Computed values

Li2Fe2W3O12 in Pbcn; HSE06; computed band gap: 3.16 eV